substitutional Ga on Si site 2 (3 Co and 4 Si neighbors) in layer 1 of the a-Co0.50Si0.50/Si interface (sample 1) / HSE06 with spin–orbit coupling / E_seg (bulk → site) -0.81 eV / change in n-type Schottky barrier height 0.02 eV
B for Si in plane 4 (site 1, with 4 Si as neighbours) at a contact of amorphous Ni0.50Si0.50 on Si, sample 1 / HSE06 with spin–orbit coupling / E_seg (bulk → site) -0.61 eV / change in n-type Schottky barrier height 0.699 eV
Sb substituting for Si in plane 3 (site 1, 4 Si neighbors) at the a-Pt0.50Si0.50/Si interface, sample 4 / HSE06 with spin–orbit coupling / E_seg (bulk → site) -0.98 eV / change in n-type Schottky barrier height -0.655 eV
sample 3 of the Si0.5Ge0.5/amorphous Ti0.62(Si,Ge)0.38 junction with Si replaced by In at site 1 of plane 1 (neighbour shell of 3 Ti, 2 Ge and 1 Si) / HSE06 with spin–orbit coupling / E_seg (bulk → site) -1.25 eV / change in n-type Schottky barrier height -0.08 eV
Sb for Si in plane 3 (site 3, with 4 Si as neighbours) at a contact of amorphous Ni0.50Si0.50 on Si, sample 4 / HSE06 with spin–orbit coupling / E_seg (bulk → site) -0.83 eV / change in n-type Schottky barrier height -0.824 eV
Ga for Si in the film (site 1, with 4 Si as neighbours) at a contact of amorphous Ti0.33Si0.67 on Si, sample 4 / r2SCAN (our DFT code, on VASP's structure) / E_seg (bulk → site) -0.88 eV / change in n-type Schottky barrier height 0.260 eV
Se for Si in plane 5 (site 1, with 1 Ge and 3 Si as neighbours) at a contact of amorphous Ti0.33(Si,Ge)0.67 on Si0.5Ge0.5, sample 4 / r2SCAN (VASP, unrelaxed, k points: 4) / E_seg (bulk → site) -0.32 eV / change in n-type Schottky barrier height -0.562 eV
a-Ti0.50Si0.50/Si contact with Si-site Sn in the film (wide sample #4, site #22, neighbors 8 × Ti, 2 × Si) / r2SCAN (VASP, relaxed, k points: 3, spin orbit: False) / E_seg (bulk → site) 0.57 eV / change in n-type Schottky barrier height -0.007 eV / excess volume introduced by the dopant 5.34 Å³